Simulation summary

Formula & System & Functional & Remark & Energy of the substitutional Zr above the most stable state of Zr there [eV] \\
\hline
Zr diffusion along the Rh(111)/Al-terminated α-Al2O3(0001) coincidence interface & matched at 3:1 surface cells, rotated by 30°, Al2O3 strained by -2.2% and -2.2% & PBEsol & the same calculation in r2SCAN missed its lab check; an idealized interface; the cell's two interfaces act on each other across the thin layer & 0.00 \\